Simulation summary

With DFT (r2SCAN), we obtain for Zr5CBi3 [P63/mcm] an elastic shear modulus of 48.1 GPa, a tensile modulus of 125 GPa, a Poisson's ratio (μ) of 0.30, a mass density of 9.53 g cm⁻³, a bulk modulus (K) of 105 GPa and a universal anisotropy index A^U of 0.12.
With DFT (r2SCAN), we obtain for Hf2PdSb3 [P-4m2] an elastic shear modulus of 38.9 GPa, a tensile modulus of 104 GPa, a Poisson's ratio (μ) of 0.34, a mass density of 10.4 g cm⁻³, a bulk modulus (K) of 110 GPa and a universal anisotropy index A^U of 1.6.
Calculations on spurrite Ca5Si2O8(CO3) with DFT (r2SCAN) yield an elastic shear modulus of 49.8 GPa, a tensile modulus of 125 GPa, a Poisson's ratio (μ) of 0.25, a mass density of 3.05 g cm⁻³, a bulk modulus (K) of 83.5 GPa and a universal anisotropy index A^U of 0.28. As measured, Ca5Si2O8(CO3) (P21/c) has a density of 3.02 g/cm³ (spurrite).
With DFT (r2SCAN), we obtain for MgAg4As2 [R-3m] an elastic shear modulus of 6.0 GPa, a tensile modulus of 17.5 GPa, a Poisson's ratio (μ) of 0.46, a mass density of 7.78 g cm⁻³, a bulk modulus (K) of 72.9 GPa and a universal anisotropy index A^U of 27.
With r²SCAN+U, we obtain for Nb2MoO6 [C2/m] an elastic shear modulus of 97.5 GPa, a tensile modulus of 254 GPa, a Poisson's ratio (μ) of 0.30, a mass density of 6.39 g cm⁻³, a bulk modulus (K) of 206 GPa and a universal anisotropy index A^U of 1.5.
Calculations on Ag2AuSnTe4 [I-42m] with r²SCAN+rVV10 yield an elastic shear modulus of 10.5 GPa, a tensile modulus of 29.6 GPa, a Poisson's ratio (μ) of 0.40, a mass density of 6.80 g cm⁻³, a bulk modulus (K) of 50.6 GPa and a universal anisotropy index A^U of 1.3.
With DFT (r2SCAN), we obtain for Zr6RhTe2 [P-62m] an elastic shear modulus of 60.8 GPa, a tensile modulus of 156 GPa, a Poisson's ratio (μ) of 0.29, a mass density of 7.69 g cm⁻³, a bulk modulus (K) of 122 GPa and a universal anisotropy index A^U of 0.09.
With DFT (r2SCAN), we obtain for LaPdPt [Imma] an elastic shear modulus of 45.4 GPa, a tensile modulus of 122 GPa, a Poisson's ratio (μ) of 0.35, a mass density of 12.2 g cm⁻³, a bulk modulus (K) of 135 GPa and a universal anisotropy index A^U of 0.34.
Calculations on Ti2MnCo3 [P-3m1] with DFT (r2SCAN) yield an elastic shear modulus of 99.3 GPa, a tensile modulus of 248 GPa, a Poisson's ratio (μ) of 0.25, a mass density of 7.08 g cm⁻³, a bulk modulus (K) of 165 GPa and a universal anisotropy index A^U of 0.11.
With DFT (r2SCAN), we obtain for Au8Zn2Ga [C2/m] an elastic shear modulus of 19.2 GPa, a tensile modulus of 54.7 GPa, a Poisson's ratio (μ) of 0.43, a mass density of 15.8 g cm⁻³, a bulk modulus (K) of 117 GPa and a universal anisotropy index A^U of 2.5.
Calculations on Ti4CoN2 [Cmcm] with DFT (r2SCAN) yield an elastic shear modulus of 138 GPa, a tensile modulus of 342 GPa, a Poisson's ratio (μ) of 0.24, a mass density of 5.65 g cm⁻³, a bulk modulus (K) of 215 GPa and a universal anisotropy index A^U of 0.05.
Calculations on Mn3Ni3As2P [P-62m] with DFT (r2SCAN) yield an elastic shear modulus of 60.7 GPa, a tensile modulus of 156 GPa, a Poisson's ratio (μ) of 0.29, a mass density of 7.35 g cm⁻³, a bulk modulus (K) of 121 GPa and a universal anisotropy index A^U of 0.11.
With DFT (r2SCAN), we obtain for NaSr2OsO6 [P21/c] an elastic shear modulus of 42.4 GPa, a tensile modulus of 109 GPa, a Poisson's ratio (μ) of 0.29, a mass density of 6.01 g cm⁻³, a bulk modulus (K) of 83.7 GPa and a universal anisotropy index A^U of 0.36.
Calculations on Bi2CoSbO8 [Cmmm] with r²SCAN+U yield an elastic shear modulus of 71.0 GPa, a tensile modulus of 186 GPa, a Poisson's ratio (μ) of 0.31, a mass density of 7.82 g cm⁻³, a bulk modulus (K) of 162 GPa and a universal anisotropy index A^U of 1.8.
Calculations on Sr4BiO7 [P21] with DFT (r2SCAN) yield an elastic shear modulus of 40.7 GPa, a tensile modulus of 106 GPa, a Poisson's ratio (μ) of 0.30, a mass density of 5.75 g cm⁻³, a bulk modulus (K) of 84.7 GPa and a universal anisotropy index A^U of 0.44.
With DFT (r2SCAN), we obtain for SrAgAu2Al [I-4m2] an elastic shear modulus of 12.2 GPa, a tensile modulus of 34.7 GPa, a Poisson's ratio (μ) of 0.42, a mass density of 9.21 g cm⁻³, a bulk modulus (K) of 73.4 GPa and a universal anisotropy index A^U of 0.48.
With r²SCAN+rVV10, we obtain for CH2ClHgN5 [P21/c] an elastic shear modulus of 14.2 GPa, a tensile modulus of 38.1 GPa, a Poisson's ratio (μ) of 0.34, a mass density of 4.44 g cm⁻³, a bulk modulus (K) of 31.4 GPa and a universal anisotropy index A^U of 4.1.
Calculations on CaAgBi [P63mc] with r²SCAN+rVV10 yield an elastic shear modulus of 28.2 GPa, a tensile modulus of 71.8 GPa, a Poisson's ratio (μ) of 0.27, a mass density of 7.57 g cm⁻³, a bulk modulus (K) of 51.4 GPa and a universal anisotropy index A^U of 0.24.
Calculations on Rh3Ir7 [C2/m] with DFT (r2SCAN) yield an elastic shear modulus of 216 GPa, a tensile modulus of 538 GPa, a Poisson's ratio (μ) of 0.24, a mass density of 19.6 g cm⁻³, a bulk modulus (K) of 351 GPa and a universal anisotropy index A^U of 0.19.
Calculations on YIr2Zn4 [P42/mnm] with DFT (r2SCAN) yield an elastic shear modulus of 20.3 GPa, a tensile modulus of 57.8 GPa, a Poisson's ratio (μ) of 0.42, a mass density of 10.6 g cm⁻³, a bulk modulus (K) of 123 GPa and a universal anisotropy index A^U of 2.3.
Calculations on NbCoIr2 [Amm2] with DFT (r2SCAN) yield an elastic shear modulus of 150 GPa, a tensile modulus of 382 GPa, a Poisson's ratio (μ) of 0.27, a mass density of 15.7 g cm⁻³, a bulk modulus (K) of 280 GPa and a universal anisotropy index A^U of 0.10.
With DFT (r2SCAN), we obtain for ordered CaMg0.5Zn1.5Sn2 [P-4m2] an elastic shear modulus of 23.9 GPa, a tensile modulus of 62.4 GPa, a Poisson's ratio (μ) of 0.30, a mass density of 5.35 g cm⁻³, a bulk modulus (K) of 53.0 GPa and a universal anisotropy index A^U of 0.60.
With DFT (r2SCAN), we obtain for LaMgAu2Al2 [P-3m1] an elastic shear modulus of 42.2 GPa, a tensile modulus of 109 GPa, a Poisson's ratio (μ) of 0.30, a mass density of 8.06 g cm⁻³, a bulk modulus (K) of 86.7 GPa and a universal anisotropy index A^U of 0.22.
Calculations on SnGe3Se4 [Pm] with r²SCAN+rVV10 yield an elastic shear modulus of 20.3 GPa, a tensile modulus of 49.5 GPa, a Poisson's ratio (μ) of 0.22, a mass density of 5.53 g cm⁻³, a bulk modulus (K) of 26.6 GPa and a universal anisotropy index A^U of 1.6.
With DFT (r2SCAN), we obtain for Sr3Ag3Al [C2/m] an elastic shear modulus of 13.5 GPa, a tensile modulus of 35.7 GPa, a Poisson's ratio (μ) of 0.32, a mass density of 5.00 g cm⁻³, a bulk modulus (K) of 33.9 GPa and a universal anisotropy index A^U of 0.66.
Calculations on GaSeS [P1] with r²SCAN+rVV10 yield an elastic shear modulus of 19.0 GPa, a tensile modulus of 46.9 GPa, a Poisson's ratio (μ) of 0.23, a mass density of 4.30 g cm⁻³, a bulk modulus (K) of 24.2 GPa and a universal anisotropy index A^U of 4.2.
With DFT (r2SCAN), we obtain for La2CoAuC [P4/mmm] an elastic shear modulus of 39.0 GPa, a tensile modulus of 103 GPa, a Poisson's ratio (μ) of 0.32, a mass density of 8.56 g cm⁻³, a bulk modulus (K) of 92.2 GPa and a universal anisotropy index A^U of 1.8.
Calculations on brannerite-type manganese(II) metavanadate [C2/m] with r²SCAN+U yield an elastic shear modulus of 45.9 GPa, a tensile modulus of 115 GPa, a Poisson's ratio (μ) of 0.26, a mass density of 4.13 g cm⁻³, a bulk modulus (K) of 57.3 GPa and a universal anisotropy index A^U of 2.1.
With DFT (r2SCAN), we obtain for Zr2Pd2Zn3 [C2/m] an elastic shear modulus of 51.8 GPa, a tensile modulus of 138 GPa, a Poisson's ratio (μ) of 0.33, a mass density of 8.37 g cm⁻³, a bulk modulus (K) of 135 GPa and a universal anisotropy index A^U of 0.27.
Calculations on Ti2FeCo3 [R-3m] with DFT (r2SCAN) yield an elastic shear modulus of 71.5 GPa, a tensile modulus of 187 GPa, a Poisson's ratio (μ) of 0.31, a mass density of 7.15 g cm⁻³, a bulk modulus (K) of 164 GPa and a universal anisotropy index A^U of 1.0.
Calculations on Na4Mg3H10 [I4/mmm] with DFT (r2SCAN) yield an elastic shear modulus of 28.5 GPa, a tensile modulus of 67.8 GPa, a Poisson's ratio (μ) of 0.19, a mass density of 1.47 g cm⁻³, a bulk modulus (K) of 36.2 GPa and a universal anisotropy index A^U of 0.05.
Calculations on CaYZn4 [Immm] with DFT (r2SCAN) yield an elastic shear modulus of 36.5 GPa, a tensile modulus of 91.2 GPa, a Poisson's ratio (μ) of 0.25, a mass density of 5.26 g cm⁻³, a bulk modulus (K) of 58.1 GPa and a universal anisotropy index A^U of 0.40.